yttrium atom replacing selenium in a free-standing 1T-PtSe₂ monolayer by HSE06 hybrid DFT (remark: the same atoms are lower as another defect; such sites, shapes and spins missed their lab check) → overall spin moment when the charge is -1 0.0 Bohr magnetons, d_min(Y–Pt) in charge state -1 2.63 Å, Bader (QTAIM) charge of the Y atom, q = -1 1.79 e
gaseous WF5(NCO), name: pentafluoro(isocyanato)tungsten by binary-encounter-Bethe (BEB) theory on Hartree-Fock orbitals with an ωB97M-V threshold (remark: not checked against measurements; Hartree-Fock's electronic state may differ from DFT's) → electron-impact ionisation rate coefficient for Maxwellian electrons at kT = 2 eV 4.2e-17 m³/s, electron-impact ionisation rate coefficient for Maxwellian electrons at kT = 3 eV 5.2e-16 m³/s, electron-impact ionisation rate coefficient for Maxwellian electrons at kT = 5 eV 5.3e-15 m³/s, electron-impact ionisation rate coefficient for Maxwellian electrons at kT = 10 eV 4.3e-14 m³/s
Rh₂Si in Pnma, no. 62, single-crystalline, (100) top surface, in-plane current with I ⟂ [010], specularity parameter p = 0 at all surfaces by r²SCAN + a Boltzmann size-effect model (remark: not checked against measurements; its bulk resistivity comes from a calculation that missed its lab check) → 295 K resistivity of a 5 nm-thick film 51.9 micro-ohm cm, 295 K resistivity of a 10 nm-thick film 46.8 micro-ohm cm, 295 K resistivity of a 20 nm-thick film 44.4 micro-ohm cm
a-InGaZnO₄ cooled at a rate of 270 × 10¹² K/s, O atom (neighbours Ga at 1.82 Å (which has 4 O), Ga at 1.86 Å (4 O), Zn at 1.98 Å (5 O); 3.28 Å from the defect) at an O vacancy (charge 0; the missing O was bonded to 2 In and 2 Zn; nearest metals In at 1.4 Å, Zn at 2.0 Å, Zn at 2.0 Å, Zn at 3.3 Å and Ga at 3.3 Å) by r²SCAN ΔSCF (remark: not checked against measurements; a learned potential made the glass; the structure isn't a minimum in HSE06; includes a lasting rearrangement of the glass) → ΔBE(O 1s) relative to the O mean in the defect-free film 0.05 eV